{"compound": "SiP2O7", "space_group": "P63/m", "system": "holes", "method": "HSE06+SOC", "S (900 K, doping 1e+18 cm⁻³) [uV/K]": 831, "S (900 K, doping 1e+19 cm⁻³) [uV/K]": 633, "S (900 K, doping 1e+20 cm⁻³) [uV/K]": 435, "S (900 K, doping 1e+21 cm⁻³) [uV/K]": 237}